DFT results

[r²SCAN] farringtonite magnesium orthophosphate: ECS flatness = 1.03, area fraction of the dominant facet family in the Wulff shape = 50 %, weighted surface energy of the Wulff shape = 0.91 J m⁻²
[r²SCAN] BiNiO4 in I41md (remark: with most of the surface rearranged): ECS flatness = 1
[r2SCAN+rVV10] Cd4Se3S in Pmn21: ECS flatness = 1.014, area fraction of the dominant facet family in the Wulff shape = 20 %, weighted surface energy of the Wulff shape = 0.52 J m⁻², E_f of a 5 nm nanoparticle = -0.622 eV per atom
[r2SCAN+U] CaMnTi₂O₆ in No. 105: ECS flatness = 1